Computed values

With PBE+D3(BJ), we obtain for a sheet of Sn₃S₂Se₄ (Cm) (2 layers) a cleavage energy of 0.36 J/m².